First-principles data

| Compound | Symmetry | Case | Functional | Remark | Segregation energy per In atom from the bulk to the relaxed fracture surface (negative for an embrittler) [eV] | Relative change in relaxed work of separation with respect to the pure crystal [%] |
|---|---|---|---|---|---|---|
| Au | #225 | brittle cleavage along a (111) sheet of In solutes occupying Au lattice sites, 3.39 In per nm² or 1 per 4 primitive cells of the plane, neutral cell, cut between atomic planes 2.38 Å apart | PBEsol on rescaled r2SCAN geometries | the same calculation in r2SCAN missed its lab check | -0.57 | -15.7 |